Pd2PtZnAl2 [Pmc21] by r2SCAN -> width of the photon-energy interval showing hyperbolic behaviour 0.00 eV, CIE 1976 a,b chroma 29, L* value 80, CIELAB red–green component 8, yellowness (b*) 28, smallest eigenvalue of the plasma frequency tensor 7.00 eV
Ba2Ag [R-3m, rhombohedral] by r2SCAN -> width of the photon-energy interval showing hyperbolic behaviour 0.00 eV, CIE 1976 a,b chroma 28, L* value 82, CIELAB red–green component -9, yellowness (b*) 26, smallest eigenvalue of the plasma frequency tensor 2.87 eV
MgTi3N4 [Cmmm] by r2SCAN -> width of the photon-energy interval showing hyperbolic behaviour 0.00 eV, CIE 1976 a,b chroma 11, L* value 51, CIELAB red–green component 1, yellowness (b*) -11, smallest eigenvalue of the plasma frequency tensor 4.97 eV
6R-tantalum(IV) sulfide by r2SCAN+rVV10 -> width of the photon-energy interval showing hyperbolic behaviour 0.60 eV, yellowness (b*) 2, smallest eigenvalue of the plasma frequency tensor 0.48 eV, intermediate-to-maximum principal plasma frequency ratio 0.95, daylight transmittance at a film thickness of 10 nm 65 %, difference in %R between polarizations (λ = 633 nm) 11 points